Simulation summary

Compound & Space group & Theory & Remark & Bulk over shear modulus & Longitudinal sound speed [km/s] & Transverse sound speed [km/s] & Mean sound speed [km/s] & Debye temperature [K] & Minimum lattice thermal conductivity [W/(m K)] \\
\hline
orthorhombic CrMnPt$_{2}$ & Pmmm, orthorhombic & DFT-r2SCAN & metallic, and in good metals electrons carry most of the heat & 1.79 & 4.79 & 2.71 & 3.02 & 368 & 0.96 \\